Simulation summary

S2SiTe3Y6 (C2/m), neutral vacant Y site (site 2 of 2), supercell size: 36 atoms
functional: r2SCAN meta-GGA
avg. 1NN radial relaxation around the defect (+ outward, − inward): 0.017 Å
largest displacement of a host atom: 0.117 Å

ordered PbSi0.5Ge0.5O3 (Fm-3m)
functional: MACE-MPA-0 (machine-learned potential)
modulus of rigidity (Hill average): 79.40 GPa
E_VRH: 205.7 GPa
highest Gamma-point phonon wavenumber of the calculated cell: 672.2 cm-1
energy of mixing ΔE_mix (reference states: PbSiO3 and PbGeO3, both in space group Pm-3m): -5.454 meV per atom
Poisson's ratio (Hill): 0.295
longitudinal sound velocity v_l (polycrystalline): 5.543 km/s